Calculated properties

With r2SCAN on r2SCAN+rVV10 geometries, we obtain for a C atom (in C6H7; bonded to H and 2 C, and to Si of the surface) of reacted Pt(MeCp)Me3 (split into C2H6Pt (on Ni and Si), C6H7 (on Ni and Si) and CH3 (on Si)) on clean NiSi(010) surface (indexed in Pnma with b as the shortest axis) (surface coverage 0.89 nm⁻²) (remark: the thin slab distorts; the surface is metastable, as it has a lower form; other products may be lower) a ground-state q_Bader(C) of -0.64 e, a final-state partial charge on C from Bader analysis, including the charge of the core hole of -1.37 e and an adsorbate's uptake of Bader electrons in response to core ionisation (overstates the charge transfer) of 0.72.
Calculations on a C atom (in C2H5Al; bonded to 2 H, C and Al) of the adsorbed product of the step O-H* + O-AlEt2* → (O)2AlEt* + C2H6 (earlier: AlEt3 monomer binds at O-H and loses Et as C2H6) on a-Ta2O5 (4.7 OH/nm²) (surface coverage 0.79 nm⁻²) with r2SCAN on r2SCAN+rVV10 geometries (remark: one small patch, and a learned potential made the glass; the surface is metastable, as it has a lower form; the product may have lower forms) yield a ground-state q_Bader(C) of -0.67 e, a final-state partial charge on C from Bader analysis, including the charge of the core hole of -1.33 e and an adsorbate's uptake of Bader electrons in response to core ionisation (overstates the charge transfer) of 0.13.
Calculations on a defect pair of a Ge-for-Si substitution and a Ge-for-Si substitution in 4H-silicon carbide (4H polytype, charge 0, on the Si site with 4 C at 1.89 to 1.90 Å, atom: C with 2 Si at 1.86 to 1.87 Å and 2 Ge at 1.94 to 1.95 Å, 1.9 Å from the defect) with r2SCAN meta-GGA yield a C Bader charge q (ground state) of -2.17 e and a shift in the QTAIM atomic charge of C from its value in the defect-free crystal of 0.60 e.
Calculations on a C atom (in CH2; bonded to 2 H, and to 2 Al of the surface) of the adsorbed product of the step Me* → CH2* + H* (earlier: Me is adsorbed alone) on clean (111) surface of aluminum (surface coverage 0.91 nm⁻²) with r2SCAN on r2SCAN+rVV10 geometries (remark: the product may have lower forms) yield a ground-state q_Bader(C) of -1.45 e, a final-state partial charge on C from Bader analysis, including the charge of the core hole of -1.70 e and an adsorbate's uptake of Bader electrons in response to core ionisation (overstates the charge transfer) of 0.49.
Calculations on a C atom (bonded to 4 C; C-C 1.52 to 1.54 Å) of intact adsorbed 2,2,6,6-tetramethyl-3,5-heptanedione (enol) on clean (0001) surface of ruthenium (surface coverage 0.63 nm⁻²) with r2SCAN on r2SCAN+rVV10 geometries yield a ground-state q_Bader(C) of 0.11 e, a final-state partial charge on C from Bader analysis, including the charge of the core hole of -0.98 e and an adsorbate's uptake of Bader electrons in response to core ionisation (overstates the charge transfer) of 0.60.
With r2SCAN meta-GGA, we obtain for the bound C–vacancy pair, with the vacancy on the Zr site, in ZrB2 (zirconium diboride) (P6/mmm) (C adjacent to 3 B, with B of the host shifted off the regular lattice sites) a Bader charge on C of -2.04 e and a Bader atomic volume of carbon of 12.6 Å3.
With r2SCAN on r2SCAN+rVV10 geometries, we obtain for a C atom (in C2H6S; bonded to 2 H, C and S) of reacted EtSH (bonded to the surface, from which H2S came loose) on zinc-blende ZnS(110) with mixed molecular and dissociated H2S, one per top Zn, one third as SH and H (surface coverage 0.82 nm⁻²) (remark: the surface is metastable, as it has a lower form; other products may be lower) a ground-state q_Bader(C) of -0.03 e, a final-state partial charge on C from Bader analysis, including the charge of the core hole of -1.07 e and an adsorbate's uptake of Bader electrons in response to core ionisation (overstates the charge transfer) of 0.20.
Calculations on a C atom (in CF2; bonded to 2 F, and to 2 Ta of the surface) of reacted CF3 (split into CF2 (on Ta) and F (on Ta)) on distorted cubic TaN(100) without adsorbates (surface coverage 0.65 nm⁻²) with r2SCAN on r2SCAN+rVV10 geometries (remark: the thin slab distorts; the surface is metastable, as it has a lower form; other products may be lower) yield a ground-state q_Bader(C) of 0.49 e, a final-state partial charge on C from Bader analysis, including the charge of the core hole of 0.04 e and an adsorbate's uptake of Bader electrons in response to core ionisation (overstates the charge transfer) of 0.85.
Calculations on a C atom (bonded to 3 H and N; C-N 1.46 Å; one of 2 alike) of intact adsorbed Hf(NEtMe)4 on a-InGaZnO4 (6.9 OH/nm²) (surface coverage 0.43 nm⁻²) with r2SCAN on r2SCAN+rVV10 geometries (remark: one small patch, and a learned potential made the glass; the surface is metastable, as it has a lower form; at best metastable, as a reacted form is lower) yield a ground-state q_Bader(C) of 0.31 e, a final-state partial charge on C from Bader analysis, including the charge of the core hole of -0.76 e and an adsorbate's uptake of Bader electrons in response to core ionisation (overstates the charge transfer) of 0.09.
With r2SCAN on r2SCAN+rVV10 geometries, we obtain for a C atom (in a molecule with no bond to the surface; bonded to 2 H and 2 C; one of 2 alike) of intact adsorbed tricarbonyl(1,3-cyclohexadiene)ruthenium on a-Al2O3 (7.2 OH/nm²) (surface coverage 0.90 nm⁻²) (remark: one small patch, and a learned potential made the glass; the surface is metastable, as it has a lower form) a ground-state q_Bader(C) of 0.05 e, a final-state partial charge on C from Bader analysis, including the charge of the core hole of -1.09 e and an adsorbate's uptake of Bader electrons in response to core ionisation (overstates the charge transfer) of 0.06.
Calculations on a C atom (in C6MoO5; bonded to O and Mo; C-O 1.15 Å, C-Mo 2.05 Å; one of 4 alike) of reacted Mo(CO)6 (split into C6MoO5 (on Si and Ti) and O (on Si and Ti)) on pristine C54 TiSi2(001) (surface coverage 0.64 nm⁻²) with r2SCAN on r2SCAN+rVV10 geometries (remark: the thin slab distorts; the surface is metastable, as it has a lower form; other products may be lower) yield a ground-state q_Bader(C) of 0.73 e, a final-state partial charge on C from Bader analysis, including the charge of the core hole of 0.11 e, an adsorbate's uptake of Bader electrons in response to core ionisation (overstates the charge transfer) of 0.84 and a highest minus lowest initial-state C 1s core-level shift (CLS) among like atoms of 0.32 eV.
With r2SCAN on r2SCAN+rVV10 geometries, we obtain for a C atom (bonded to O and 3 C) of intact adsorbed tBuOH on (2×2)-O_fcc/Ir(111) at θ_O = 0.25 (surface coverage 0.98 nm⁻²) a ground-state q_Bader(C) of 0.43 e, a final-state partial charge on C from Bader analysis, including the charge of the core hole of -0.62 e and an adsorbate's uptake of Bader electrons in response to core ionisation (overstates the charge transfer) of 0.33.